With r²SCAN, we obtain for the (331) surface of NiGa2 (space group Fm-3m) (no spin) a surface energy of 1.36 J/m².